Calculated properties

Sc₂Pt₂BiSb (space group P-4m2) by PET-OMAD-S (machine-learned potential) → Voigt–Reuss–Hill shear modulus 51.56 GPa, aggregate Young's modulus Y (VRH) 134.1 GPa, maximum phonon frequency at Γ (simulation cell) 241.9 cm^-1, energy relative to the composition-weighted average of ScPtSb and ScPtBi in their F-43m forms 1.570 meV atom⁻¹, Poisson's ratio (Voigt–Reuss–Hill average) 0.300, polycrystalline longitudinal sound velocity 4.170 km/s
BaWS₄ (space group I4₁/a) by PET-MAD-S 1.6 (machine-learned potential) → Voigt–Reuss–Hill shear modulus 9.79 GPa, aggregate Young's modulus Y (VRH) 26.74 GPa, C11 51.16 GPa, C12 26.53 GPa, C13 24.54 GPa, C33 46.50 GPa
AlGa₃N₄ (space group P-43m) by r²SCAN → Voigt–Reuss–Hill shear modulus 113.9 GPa, aggregate Young's modulus Y (VRH) 286.6 GPa, maximum phonon frequency at Γ (simulation cell) 711.5 cm^-1, energy relative to the composition-weighted average of GaN and AlN in their F-43m forms 1.003 meV atom⁻¹, Poisson's ratio (Voigt–Reuss–Hill average) 0.258, HV (empirical estimate) 17.20 GPa
MgBeGe2As2P2 (space group C2) by PET-OMAD-S (machine-learned potential) → Voigt–Reuss–Hill shear modulus 34.84 GPa, aggregate Young's modulus Y (VRH) 89.39 GPa, maximum phonon frequency at Γ (simulation cell) 511.8 cm^-1, energy relative to the composition-weighted average of MgBeGe₂P₄ and MgBeGe₂As₄ in their I-4 forms 3.8 meV atom⁻¹, Poisson's ratio (Voigt–Reuss–Hill average) 0.283, polycrystalline longitudinal sound velocity 5.423 km/s
MnFe₂Co (space group R-3m) by MACE-MPA-0 (machine-learned potential) → Voigt–Reuss–Hill shear modulus 47.48 GPa, aggregate Young's modulus Y (VRH) 127.5 GPa, C11 256.8 GPa, C12 94.14 GPa, C13 50.49 GPa, C33 316.8 GPa
BaSr₂Ca₃As₆ (space group R32) by PET-MAD-S 1.6+D3(BJ) (machine-learned potential) → Voigt–Reuss–Hill shear modulus 26.07 GPa, aggregate Young's modulus Y (VRH) 65.21 GPa, maximum phonon frequency at Γ (simulation cell) 235.1 cm^-1, energy relative to the composition-weighted average of BaCaAs₂ and SrCaAs₂ in their P-6m2 forms 6.650 meV atom⁻¹, Poisson's ratio (Voigt–Reuss–Hill average) 0.251, polycrystalline longitudinal sound velocity 4.318 km/s
Zr₃WIn₂C₂ (space group P3m1) by PET-MAD-S 1.6 (machine-learned potential) → Voigt–Reuss–Hill shear modulus 78.70 GPa, aggregate Young's modulus Y (VRH) 193.4 GPa, C11 219.7 GPa, C12 58.80 GPa, C13 73.43 GPa, C33 220.5 GPa
CdGaAsS (space group R3m) by PET-MAD-S 1.6 (machine-learned potential) → Voigt–Reuss–Hill shear modulus 29.14 GPa, aggregate Young's modulus Y (VRH) 75.36 GPa, C11 101.3 GPa, C12 38.15 GPa, C13 36.43 GPa, C33 123.9 GPa
SrAg₂GeS₄ (space group I222) by PET-OMat-S (machine-learned potential) → Voigt–Reuss–Hill shear modulus 15.14 GPa, aggregate Young's modulus Y (VRH) 40.25 GPa, Poisson's ratio (Voigt–Reuss–Hill average) 0.329, polycrystalline longitudinal sound velocity 3.632 km/s, transverse sound velocity vt of the polycrystalline aggregate 1.833 km/s, elastic Debye temperature θD 214.5 K
TiNbAl₂ (space group P4/mmm) by PET-OMAD-S (machine-learned potential) → Voigt–Reuss–Hill shear modulus 62.38 GPa, aggregate Young's modulus Y (VRH) 159.2 GPa, C11 150.8 GPa, C12 114.7 GPa, C13 84.14 GPa, C33 198.9 GPa
Ba₂CaB₂Se₄S₂ (space group P-1) by SevenNet-l3i5+D3(BJ) (machine-learned potential) → Voigt–Reuss–Hill shear modulus 13.93 GPa, aggregate Young's modulus Y (VRH) 36.96 GPa, maximum phonon frequency at Γ (simulation cell) 844.5 cm^-1, energy relative to the composition-weighted average of Ba₂CaB₂S₆ and Ba₂CaB₂Se₆ in their C2/m forms -2.339 meV atom⁻¹, Poisson's ratio (Voigt–Reuss–Hill average) 0.326, polycrystalline longitudinal sound velocity 3.589 km/s
Cs₂AcLaS₃O (space group Pm) by MACE-MPA-0+D3(BJ) (machine-learned potential) → Voigt–Reuss–Hill shear modulus 16.27 GPa, aggregate Young's modulus Y (VRH) 41.61 GPa, Poisson's ratio (Voigt–Reuss–Hill average) 0.279, polycrystalline longitudinal sound velocity 3.243 km/s, transverse sound velocity vt of the polycrystalline aggregate 1.795 km/s, elastic Debye temperature θD 190.4 K
In₄Ga₃Sb₇ (space group R3m) by GGA-PBEsol → Voigt–Reuss–Hill shear modulus 22.84 GPa, aggregate Young's modulus Y (VRH) 58.69 GPa, C11 78.28 GPa, C12 30.53 GPa, C13 26.08 GPa, C33 87.49 GPa
Nb₃MoSi₂Ge₂ (space group Pmm2) by PET-OMAD-S (machine-learned potential) (remark: doubtful: it relaxed to a cell whose proportions differ from the given one's by over 8%) → Voigt–Reuss–Hill shear modulus 46.19 GPa, aggregate Young's modulus Y (VRH) 125.7 GPa, Poisson's ratio (Voigt–Reuss–Hill average) 0.361, polycrystalline longitudinal sound velocity 5.327 km/s, transverse sound velocity vt of the polycrystalline aggregate 2.485 km/s, elastic Debye temperature θD 330.7 K
In2Ga4AlN7 (space group Imm2) by PET-OMAD-S+D3(BJ) (machine-learned potential) → Voigt–Reuss–Hill shear modulus 79.56 GPa, aggregate Young's modulus Y (VRH) 207.0 GPa, Poisson's ratio (Voigt–Reuss–Hill average) 0.301, HV (empirical estimate) 12.01 GPa, polycrystalline longitudinal sound velocity 6.710 km/s, transverse sound velocity vt of the polycrystalline aggregate 3.580 km/s
Ni₅SnSb (space group P4/mmm) by PET-OMat-S (machine-learned potential) → Voigt–Reuss–Hill shear modulus 51.06 GPa, aggregate Young's modulus Y (VRH) 137.1 GPa, C11 181.0 GPa, C12 115.1 GPa, C13 130.5 GPa, C33 200.4 GPa
CuAgZnSiSe4 (space group I-4) by GGA-PBEsol → Voigt–Reuss–Hill shear modulus 23.15 GPa, aggregate Young's modulus Y (VRH) 62.32 GPa, maximum phonon frequency at Γ (simulation cell) 391.8 cm^-1, energy relative to the composition-weighted average of Cu₂ZnSiSe₄ and Ag₂ZnSiSe₄ in their I-42m forms 6.596 meV atom⁻¹, Poisson's ratio (Voigt–Reuss–Hill average) 0.346, polycrystalline longitudinal sound velocity 4.247 km/s
Cs₂AuI (space group R3m) by PET-MAD-S 1.6 (machine-learned potential) → Voigt–Reuss–Hill shear modulus 4.93 GPa, aggregate Young's modulus Y (VRH) 12.46 GPa, C11 13.17 GPa, C12 6.04 GPa, C13 6.20 GPa, C33 15.91 GPa
W₃MoC₄ (space group Amm2) by PET-MAD-S 1.6 (machine-learned potential) → Voigt–Reuss–Hill shear modulus 221.5 GPa, aggregate Young's modulus Y (VRH) 539.2 GPa, Poisson's ratio (Voigt–Reuss–Hill average) 0.217, polycrystalline longitudinal sound velocity 6.678 km/s, transverse sound velocity vt of the polycrystalline aggregate 4.014 km/s, elastic Debye temperature θD 603.6 K
PbCd₅Se₆ (space group C2/m) by GGA-PBEsol → Voigt–Reuss–Hill shear modulus 30.30 GPa, aggregate Young's modulus Y (VRH) 79.00 GPa, Poisson's ratio (Voigt–Reuss–Hill average) 0.303, polycrystalline longitudinal sound velocity 3.805 km/s, transverse sound velocity vt of the polycrystalline aggregate 2.021 km/s, elastic Debye temperature θD 235.8 K
LaRhSn₃ (space group I4mm) by PET-OMAD-S (machine-learned potential) → Voigt–Reuss–Hill shear modulus 12.43 GPa, aggregate Young's modulus Y (VRH) 35.48 GPa, C11 111.5 GPa, C12 66.27 GPa, C13 62.81 GPa, C33 121.6 GPa
Y₃RuNi₂ (space group P4/mmm) by MACE-MPA-0 (machine-learned potential) → Voigt–Reuss–Hill shear modulus 37.41 GPa, aggregate Young's modulus Y (VRH) 98.15 GPa, C11 157.7 GPa, C12 50.73 GPa, C13 53.44 GPa, C33 151.8 GPa
BaIn₂S₂Se₂ (space group Cccm) by MACE-MPA-0 (machine-learned potential) → Voigt–Reuss–Hill shear modulus 14.40 GPa, aggregate Young's modulus Y (VRH) 36.60 GPa, Poisson's ratio (Voigt–Reuss–Hill average) 0.271, polycrystalline longitudinal sound velocity 3.195 km/s, transverse sound velocity vt of the polycrystalline aggregate 1.791 km/s, elastic Debye temperature θD 188.7 K
YLu5WO12 (space group P1) by GGA-PBEsol → Voigt–Reuss–Hill shear modulus 71.17 GPa, aggregate Young's modulus Y (VRH) 185.8 GPa, maximum phonon frequency at Γ (simulation cell) 788.7 cm^-1, energy relative to the composition-weighted average of Y₆WO₁₂ and Lu₆WO₁₂ in their R-3 forms 0.641 meV atom⁻¹, Poisson's ratio (Voigt–Reuss–Hill average) 0.305, polycrystalline longitudinal sound velocity 5.257 km/s
HfPtPd2 (space group I4/mmm) by MACE-MPA-0 (machine-learned potential) → Voigt–Reuss–Hill shear modulus 64.44 GPa, aggregate Young's modulus Y (VRH) 172.9 GPa, C11 226.0 GPa, C12 176.5 GPa, C13 143.2 GPa, C33 256.9 GPa
La₄PdPtSi₆ (space group C2) by MACE-MPA-0 (machine-learned potential) → Voigt–Reuss–Hill shear modulus 48.69 GPa, aggregate Young's modulus Y (VRH) 123.3 GPa, maximum phonon frequency at Γ (simulation cell) 369.7 cm^-1, energy relative to the composition-weighted average of La₂PdSi₃ and La₂PtSi₃ in their Imm2 forms -1.450 meV atom⁻¹, Poisson's ratio (Voigt–Reuss–Hill average) 0.266, polycrystalline longitudinal sound velocity 4.848 km/s
Ta₂W₂Al (space group I4/mmm) by PET-OMat-S (machine-learned potential) → Voigt–Reuss–Hill shear modulus 79.38 GPa, aggregate Young's modulus Y (VRH) 211.7 GPa, C11 288.6 GPa, C12 192.9 GPa, C13 154.2 GPa, C33 322.5 GPa
Ag₂CdSiSe₂Te₂ (space group Fmm2) by PET-MAD-S 1.6 (machine-learned potential) → Voigt–Reuss–Hill shear modulus 14.50 GPa, aggregate Young's modulus Y (VRH) 39.47 GPa, Poisson's ratio (Voigt–Reuss–Hill average) 0.361, polycrystalline longitudinal sound velocity 3.458 km/s, transverse sound velocity vt of the polycrystalline aggregate 1.611 km/s, elastic Debye temperature θD 176.6 K
HfZr₃Ni₂ (space group P4mm) by PET-OMat-S (machine-learned potential) → Voigt–Reuss–Hill shear modulus 36.80 GPa, aggregate Young's modulus Y (VRH) 99.89 GPa, C11 181.7 GPa, C12 80.13 GPa, C13 98.88 GPa, C33 135.3 GPa
LiCa₂AgF₆ (space group R3) by PET-MAD-S 1.6 (machine-learned potential) → Voigt–Reuss–Hill shear modulus 18.06 GPa, aggregate Young's modulus Y (VRH) 49.06 GPa, C11 89.03 GPa, C12 54.34 GPa, C13 45.36 GPa, C33 64.47 GPa
LiFeSn2O6 (space group R3) by Hartree-Fock (remark: not the ground state) → Voigt–Reuss–Hill shear modulus 92.39 GPa, aggregate Young's modulus Y (VRH) 234.7 GPa, C11 341.2 GPa, C12 133.7 GPa, C13 81.68 GPa, C33 273.7 GPa
La₂Cu₂GeSn (space group P-6m2) by SevenNet-l3i5 (machine-learned potential) → Voigt–Reuss–Hill shear modulus 23.88 GPa, aggregate Young's modulus Y (VRH) 63.76 GPa, C11 117.5 GPa, C12 63.41 GPa, C13 50.20 GPa, C33 62.06 GPa